Calculated properties

With r²SCAN-D4//ωB97X-D3(BJ), we obtain for the gas-phase dissociative electron attachment e⁻ + BMe2(hfac) → BMe2 + hfac⁻ (hfac: hexafluoroacetylacetonato) (remark: not checked against measurements) a thermochemical threshold energy at 0 K of 1.39 eV. Calculations on gaseous GeCl2(OiPr) (name: dichloro(isopropoxo)germanium) with binary-encounter-Bethe (BEB) theory on G0W0 levels//ωB97X-D3(BJ) (remark: not checked against measurements) yield an electron energy at the peak of the ionization cross section of 72 eV. With DD-RSH-CAM, we obtain for a substitutional Cd impurity at the Si site (CdSi) in zircon-type HfSiO4 a transition level above valence band (+1/-2) of 3.11 eV, a transition level below conduction band (+1/-2) of 5.79 eV, a transition level above valence band (-2/-4) of 7.97 eV and a transition level below conduction band (-2/-4) of 0.93 eV. With r2SCAN, we obtain for Al migration by the interstitial mechanism in zinc-blende InP (F-43m) (path: the lowest for long-range travel, charge +1) (remark: a rival form or path lies close; this method missed its lab check) a migration volume (positive if pressure raises the barrier) of -5.0 Å³, a slope of the migration barrier with tensile biaxial strain in the (001) plane of 19 meV/%, a slope of the migration barrier with tensile strain under uniaxial stress along [110] (minimum over orientations) of -24 meV/% and a slope of the migration barrier with tensile strain under uniaxial stress along [110] (maximum over orientations) of 43 meV/%. With transition-state theory on r²SCAN+rVV10, we obtain for the ligand transfer O* + SOCl2 → O-SOCl* + Cl*, which hands Cl to a top Sc atom (originally bonded to 5 O) on bare (111) facet of bixbyite-structured Sc2O3 (1.67 nm² supercell) (remark: not checked against measurements; the ligand ends on another atom) a log10 of the rate of crossing the barrier in s⁻¹ (from the gas at 1 Torr, per free site, 250 °C) of 4.5, a log10 of the rate of crossing the barrier in s⁻¹ (from the gas at 1 Torr, per free site, 350 °C) of 3.9, a log10 of the rate constant of crossing the barrier in s⁻¹ (from the adsorbed state, 150 °C) of 6.1, a log10 of the rate constant of crossing the barrier in s⁻¹ (from the adsorbed state, 250 °C) of 7.3 and a log10 of the rate constant of crossing the barrier in s⁻¹ (from the adsorbed state, 350 °C) of 8.2. Calculations on an Al–Li defect pair (AlGa–LiZn) in InGaZnO4 (P2/m) (cation-ordered structure, total magnetic moment 2 μB for q = +1 and 1 μB for q = 0) with HISS (remark: the pair isn't bound at some charges; such values missed their lab check) yield an emission width at 0 K (electron capture at charge +1) of 0.56 eV. With HSE06//r²SCAN+rVV10, we obtain for the removal of one surface atom as AlF3(g) on AlN(10-10), with one F on each top Al and one H on each top N, after adsorbing 8.6 HF per nm² (0.93 nm² cell) (remark: not checked against measurements; a rebuilt layer, which a real surface needn't reach; an upper bound) a removal energy (at the easiest site found, with any ligands taken from the surface) of 2.58 eV. With r²SCAN+rVV10, we obtain for the etch step (*Si)GeCl3 → *SiCl + GeCl2(g) (GeCl2 leaving; once the site has reacted with 2 HCl) on Cl-covered Si0.5Ge0.5(100) surface (2×1, 1 Cl on each dimer atom) (Ge site with initial bond lengths Ge–Cl 2.15, 2.15, 2.15 Å and Ge–Si 2.43 Å, 2.15 and 2.43 Å bonds cleaved, 1.22 nm² cell) (remark: includes the strain of a crowded layer; may include the relief of strain in an etched pit; one random arrangement of the alloy) a length of the new Si-Cl bond in the product of 2.08 Å. Calculations on an O atom (bonded to 2 Ga and 1 Zn; 2.79 Å from the defect) at an O vacancy (charge +2; the missing O was bonded to 2 Ga and 1 Zn; nearest metals Ga at 1.9 Å, Zn at 2.6 Å, Ga at 2.6 Å, Ga at 3.3 Å and Zn at 3.4 Å) in amorphous In-Ga-Zn oxide (In:Ga:Zn = 1:3:2) with LAK on r²SCAN geometries (remark: such values missed their lab check; a learned potential made the glass) yield a quadrupole coupling C_Q of ¹⁷O of 4.82 MHz. Calculations on a substitutional Mo impurity at the Si site (MoSi) in 3C-SiC (total magnetic moment 0 μB for q = +2 and 1 μB for q = +1) with HISS + one-dimensional multiphonon theory with HSE06 coupling (remark: other routes probably dominate; such values missed their lab check badly, and real capture can be far faster) yield a direct multiphonon capture cross-section at 300 K (hole capture at charge +1) of 3.8e-24 cm². Calculations on an Y–Y defect pair (YZr–YZr) in monoclinic ZrO2 (charge 0, atom: O with 1 O at 1.49 Å, 2 Zr at 2.24 to 2.26 Å and 1 Y at 2.34 Å, 2.3 Å from the defect) with r²SCAN ΔSCF (remark: such values missed their lab check) yield a core-level O 1s binding-energy shift (relative to the same site in the perfect crystal) of 2.81 eV, a core-level O 1s binding-energy shift (relative to the mean over O's sites in the perfect crystal) of 2.58 eV, an initial-state part of the O 1s shift (relative to the same site in the perfect crystal) of 2.62 eV and a final-state (screening) part of the O 1s shift (relative to the same site in the perfect crystal) of 0.19 eV. Calculations on the Mn interstitial (Mn_i) in cristobalite-like GeSe2 (I-42d) with r²SCAN+rVV10 with HSE06 band edges (remark: a lower state may be missing; a charge may not be stable; a further charge may be stable) yield a lowest stable charge of -3 e. With rev-vdW-DF2//r²SCAN+rVV10, we obtain for the etch step *Ru + *F → RuF(g) (the Ru is an adatom, and takes F from the terrace) on RuAl(110) with a terrace F coverage of 1.0 nm⁻² (1.00 nm² supercell) (remark: not checked against measurements; its electronic state is in doubt; r2SCAN+rVV10's magnetism here may be an artefact; the open-shell product is less sure) a reaction energy (to the separated products) of 5.57 eV and a desorption energy of the gaseous product of 5.90 eV. With r²SCAN+rVV10, we obtain for a cluster of 5 palladium atoms on an octahedrally coordinated (1T) SnS2 monolayer (not reacted with the substrate) (remark: this method missed its lab check; rests on an intact structure that is metastable against reacting with the surface; the flat form isn't level) an energy of the heaped or upright form less the flat-lying form of 0.77 eV. With rev-vdW-DF2, we obtain for the reaction NH3* + Cl* → NH2* + HCl* on Al/Cu-terminated θ-CuAl2(101) a N-H distance in the transition state (breaking bond) of 1.82 Å, a H-Cl distance in the transition state (forming bond) of 1.35 Å, a magnitude of the transition state's imaginary frequency (rigid slab) of 133 cm-1, a net Bader charge on the adsorbate in the transition state of -0.79 e and a zero-point correction to the forward barrier of -0.14 eV. With DD-r²SCAN, we obtain for interstitial N in bixbyite In2O3 (Ia-3) (net spin 1 μB at charge +4 and 0 μB at charge +3, in a metastable form at charge +3) (remark: the same atoms are lower as another defect; the carrier changes its orbital on the way; the host also self-traps holes; from an extrapolated curve; such barriers missed their lab check, and real ones can be far lower) a classical capture barrier from the configuration-coordinate curves (hole capture at charge +3) of 0.12 eV. With PBEsol on rescaled r²SCAN geometries, we obtain for S hopping between interstitial positions in WN (Pm-3m) (resting state: S_N + kicked-out N) (remark: not checked against measurements; the lowest interstitial has a host atom off its site, which may take a high barrier to reach; in the undisturbed crystal it would dissolve less, bind to vacancies more strongly and perhaps move faster; a lower path may have been missed) a migration barrier for diffusion in three dimensions (without zero-point energy) of 4.18 eV and a migration barrier for diffusion in three dimensions (with zero-point energy from r2SCAN) of 4.16 eV. Calculations on an O atom (bonded to 2 Si at 1.63 to 1.65 Å with an angle of 137°; 2.5 Å from the defect's centre; at the Si0.75Ge0.25/SiO2 interface at the channel's lower face) at interstitial H (charge -1; 1.3 Å into the amorphous SiO2 from the Si0.75Ge0.25/SiO2 interface at the channel's lower face) in a stack of HfO2/SiO2 on strained Si0.75Ge0.25(001) lattice-matched in plane to Si with PBEsol ΔSCF on HSE06 geometries (remark: atoms' shifts narrowly missed their lab check; one small model of the interface; the alloy is an ordered stand-in) yield a core-level O 1s binding-energy shift (relative to the same atom without the defect) of -0.35 eV, an initial-state part of the O 1s shift (relative to the same atom without the defect) of -0.31 eV and a final-state (screening) part of the O 1s shift (relative to the same atom without the defect) of -0.04 eV. Calculations on the ligand transfer O* + Hacac → O-H* + acac*, which hands acac to a top La atom (originally bonded to 6 O) on clean hexagonal La2O3(0001) surface (1.20 nm² supercell) with rev-vdW-DF2//r²SCAN+rVV10 (remark: not checked against measurements) yield an adsorption energy before reaction (negative if bound) of -0.89 eV and a reaction energy (from the separated reactants to the product) of -1.49 eV. With ωB97M-V/SMD//B3LYP-D4, we obtain for the aqueous oxidation of the Si-Si bond of SiF3-SiH3 (a silicon cluster model) by H2O2 with F⁻ (3 more H2O in the explicit shell, preassociated etchant at 1 mol/L, alternative to the lowest route, oxidation via several elementary steps) (remark: this method missed its lab check) a Gibbs energy barrier at 25 °C (largest rise from the reactants or any minimum reached first) of 37.8 kJ/mol. With LAK on r²SCAN geometries, we obtain for lanthanum-doped R3m InGaZnO4 with a dopant concentration of 1.4×10²¹ cm⁻³ (11.1% of the indium sites) (Ga and Zn on separate crystal planes, periodically arranged neutral dopants, cell fixed to the undoped r2SCAN one, spin-orbit interaction omitted) (remark: not checked against measurements) a band velocity relative to the undoped band's (corrected for the array's band folding, conduction band, at the level that one electron per dopant would reach) of 1.01, a spectral weight kept by the unfolded band (conduction band, at the level that one electron per dopant would reach) of 94 %, a share of the band on La (conduction band, at the level that one electron per dopant would reach) of 0.4 % and a share of the band on the replaced atom before doping (conduction band, at the level that one electron per dopant would reach) of 2.9 %. With HSE06, we obtain for a substitutional Cd impurity at the W site (CdW) in WO3 (P21/c) a lowest stable charge of -4 e. With TASK on r²SCAN+rVV10 geometries, we obtain for Re-doped 2H-WSe2 (P63/mmc, 12.5% of W sites substituted, 2.0×10²¹ cm⁻³) (bulk, supercell with neutral dopants, fixed undoped r2SCAN+rVV10 lattice, Wyckoff site symmetry mm2, spin-orbit coupling omitted) (remark: not checked against measurements; another form is close in energy, and other methods may prefer it; its carriers are neither clearly free nor bound) a calculated mean energy of the Re d level in the gap (above the valence band edge) of 1.17 eV, a calculated bottom of the Re d level in the gap (above the valence band edge) of 0.690 eV, a calculated top of the Re d level in the gap (above the valence band edge) of 1.54 eV, a filling of the Re d level in the gap of 39 % and a share on Re of the Re d level in the gap of 38 %. With HSE06, we obtain for a substitutional Rh impurity at the Ga site (RhGa) in Ga3AlP4 (P-43m) (ordered alloy) (remark: a lower state may be missing) an emission width at 300 K (electron capture at charge +1) of 0.28 eV.